Computed values

When C8H12MnN10O2 (Cc, monoclinic) is calculated with r²SCAN + spin-orbit coupling, the magnetic anisotropy constant is 0.0028 MJ/m³ and the magnetic anisotropy energy is 0.0056 meV per magnetic atom.
We ran r²SCAN on MoPt12In3 (P4/mmm) and found that its Curie temperature is 75 K, its mean field temperature is 208 K and its Curie Weiss temperature is 208 K.